Calculations on the gas-phase reaction SiPhCl3 → SiCl3 + Ph with CCSD(T)//PBE0-D3(BJ) (remark: not checked against measurements) yield a bond dissociation enthalpy, ΔH_298 of 429.8 kJ/mol.

With ωB97M-V//PBE0-D3(BJ), we obtain for the gas-phase reaction Ba(triaz)2 → Ba(triaz) + triaz (triaz: 1,3-diisopropyltriazenido) (remark: not checked against measurements) a bond dissociation enthalpy, ΔH_298 of 402.1 kJ/mol, a reaction Gibbs free energy at 298 K and 1 bar of 336 kJ/mol, a reaction Gibbs free energy at 500 K and 1 bar of 287 kJ/mol and a reaction Gibbs free energy at 700 K and 1 bar of 238 kJ/mol.